DFT results

[PBEsol] NbN (Fm-3m), in uniaxial strain normal to (100), lateral lattice held (remark: in r2SCAN the structure is unstable, or nearly so, even before it's strained): true stress σ at a tensile strain of 1.2% = 8.11 GPa, true stress σ at a tensile strain of 3% = 17.6 GPa, true stress σ at a tensile strain of 6% = 28.2 GPa, true stress σ at a tensile strain of 9% = 33.7 GPa, true stress σ at a tensile strain of 12% = 36.2 GPa, true stress σ at a tensile strain of 15% = 36.5 GPa
[r²SCAN] ScAl3 (Pm-3m), L12 structure, under a constant hydrostatic pressure of 8 GPa, in tension along [100], other stresses relaxed, stress and strain counted from the hydrostatic state (remark: past the first instability in r2SCAN): true stress σ at a tensile strain of 17.5% = 22.5 GPa, true stress σ at a tensile strain of 20% = 23.9 GPa, true stress σ at a tensile strain of 22.5% = 25.1 GPa, true stress σ at a tensile strain of 25% = 26.0 GPa, true stress σ at a tensile strain of 27.5% = 26.6 GPa, true stress σ at a tensile strain of 30% = 26.9 GPa
[r²SCAN] Mo (Im-3m), ordered alloy with Si on 1 of 16 Mo sites, neutral Mo15Si cell of symmetry Pm-3m, in tension along [100], other stresses relaxed: true stress σ at a tensile strain of 15% = 25.6 GPa